Simulation summary

[PBE+U] monoclinic Cs₂KCoO₃ (space group No. 14): unit-cell edge length a = 7.438 angstrom, unit-cell parameter b = 10.93 angstrom, c-axis length = 8.270 angstrom, β angle of the conventional unit cell = 106.8 degrees